First-principles data

* Ti3HfN4 (P4/mmm), +3% equibiaxial strain in (100): PBEsol calculated band gap 0.00 eV
* VAlCa2O6 (Fm-3m), under 6 GPa pressure: PBEsol calculated band gap 1.24 eV
* NbTaN2 (Imm2), (001)-plane biaxial strain: +3%, cell clamped out of plane: PBEsol calculated band gap 0.42 eV
* TaTiC2 (R-3m), using the VTaC2 cell parameters: PBEsol calculated band gap 0.00 eV
* PbBr2, 2D sheet: HSE06@PBE calculated band gap 3.56 eV
* PdFeB2 (I-4m2): r²SCAN calculated band gap 0.00 eV
* TaW3Se5Te3 (Pm): r²SCAN calculated band gap 0.00 eV
* CdI2-type SnSe2, +1.5% strain applied along the [11-20] axis: PBE+D3(BJ) calculated band gap 0.20 eV [experiment: unstrained SnSe2 (CdI2 type, P-3m1): band gap 0.97 eV (single crystal, 300 K, indirect, forbidden transitions, optical absorption edge)]